1. Ga$_{2}$RhRu (Fm$\bar{3}$m, #225), (110) surface plane, t$_{film}$ = 8.5 Å: PBE electron work function 4.54 eV
2. NbO$_{4}$Ru (Cmmm, #65), (100) surface plane, t$_{film}$ = 9.7 Å: PBE electron work function 4.68 eV
3. rutile-type IrO$_{2}$, (001) surface plane, t$_{film}$ = 4.7 Å: PBEsol electron work function 4.81 eV
4. ordered Ta$_{0.5}$Nb$_{0.5}$C (P$\bar{6}$m2, #187), (11$\bar{2}$0) surface plane, t$_{film}$ = 9.2 Å: PBEsol electron work function 4.00 eV